First-principles data

Crystal  System  Method  Remark  Smallest bonded Pt–Pt distance [Å]  Pt-Pt bond length (max) [Å]  d(Pt–Mo_ads) [Å]
bare Pt(111)  surface Pt atom (bonded to 9 Pt, and to Mo of the adsorbate; 0.1 Å above the adsorbate-free surface's top heavy atom) beside the adsorbed product of the step MoO2Cl2 → MoO2Cl* + Cl*, coverage 0.94 per nm²  r²SCAN+rVV10  the program warned about the relaxation's electronic state; the product may have lower forms  2.70  2.94  2.48